{"formula": "O at the asymmetric 52.2° grain boundary (3 -4 0)/(2 -11 10) (Σ75) in bcc W", "case": "lowest arrangement found, 2.66 solute atoms per nm²", "xc": "RPBE", "remark": "not checked against measurements; the solute changed the boundary's structure; a lower structure may exist", "E_seg relative to the most stable site in bulk W, averaged per solute atom (negative if bound) [eV]": -3.23}